DFT results

formula  symmetry  system  functional  remark  result
HfZrN2  P63/mmc  -  DFT-LDA  -  atomic volume 11.4 Å3/atom
PbBe4SSe4  I-4m2  on the lattice of CdBe4SSe4  HSE06 hybrid DFT  without LO-TO splitting  highest optical phonon frequency at Γ 609 cm⁻¹